## layered hexagonal (held flat) AlN with Li on 2.08% of the cation sites and Si on 4.17% of the cation sites, stress-free, one quasi-random Al45Si2LiN48 cell
r²SCAN results
remark: not checked against measurements
unit-cell edge length a: 3.287 Å
unit-cell edge c: 4.137 Å

## thermal atomic layer deposition of Ru on Ru(0001) using [RuCl₂(CO)₃]2 and Zn(C₂H₅)₂, doses: 10 Pa for 2 s then 100 Pa for 10 s, with 5 s purges
a mean-field microkinetic model on optB88-vdW//rev-vdW-DF2 (worse than guessing on published processes) results
remark: this model missed its lab check; the model has no sink for the precursor's carbon, so any that stays limits growth; self-limited growth, with solid C favoured
net Ru deposition per ALD cycle at 200 °C: 21 atoms/nm²
net Ru deposition per ALD cycle at 300 °C: 15 atoms/nm²